formula, symmetry, method, log moment slope with log volume, hydrostatic bulk modulus [GPa]
Pt2MnAl, P4/mmm, r2SCAN meta-GGA, 0.46, 186
ZnPtTaO₆, "P4₂nm, tetragonal", r2SCAN meta-GGA, 0.41, 205
LaCoSb₂, "P4/nmm, tetragonal", r2SCAN meta-GGA, 1.05, 69.0
V2CrCo, P4/mmm, r2SCAN meta-GGA, 4.64, 173